Compound	Symmetry	System	Method	Remark	Result
Ta2Pt3S2Se8	C2/m	sheet, 2 layers	r2SCAN+D3(BJ)	-	average nearest-neighbour interatomic distance 2.484 Å; vertical distance between the top and bottom atoms 9.289 Å; average spacing between neighboring layers 5.749 Å
tetragonal MgAg2GeO4	I-4	(100) slab, 12.5 Å film	PBEsol	-	average nearest-neighbour interatomic distance 1.912 Å; geometric slab thickness excluding atomic radii 11.81 Å; shortest nearest-neighbor distance 1.722 Å
tetragonal RhPt2Al3	P4/mmm	(110) slab, 4.1 Å film	r2SCAN	-	average nearest-neighbour interatomic distance 2.581 Å; geometric slab thickness excluding atomic radii 2.054 Å; shortest nearest-neighbor distance 2.549 Å
V3S4	C2/m	(010) surface, 6.4 Å film	r2SCAN	not the ground state	average nearest-neighbour interatomic distance 2.306 Å; geometric slab thickness excluding atomic radii 6.483 Å; shortest nearest-neighbor distance 2.242 Å
trigonal Ta3Cu2Al3	P3m1	(11-20) slab, 10.9 Å film	r2SCAN	-	average nearest-neighbour interatomic distance 2.546 Å; geometric slab thickness excluding atomic radii 8.912 Å; shortest nearest-neighbor distance 2.441 Å
rhombohedral Ag4CuS2	R-3m	(0001) slab, 21.3 Å film	r2SCAN	-	average nearest-neighbour interatomic distance 2.488 Å; geometric slab thickness excluding atomic radii 19.08 Å; shortest nearest-neighbor distance 2.226 Å
tetragonal CrRh4	I4/m	(110) slab, 12.6 Å film	PBEsol	-	average nearest-neighbour interatomic distance 2.567 Å; geometric slab thickness excluding atomic radii 11.43 Å; shortest nearest-neighbor distance 2.512 Å
rhombohedral ordered Ta1.5Nb1.5Pt	R32	(10-10) slab, 6.3 Å film	r2SCAN	-	average nearest-neighbour interatomic distance 2.656 Å; geometric slab thickness excluding atomic radii 4.961 Å; shortest nearest-neighbor distance 2.617 Å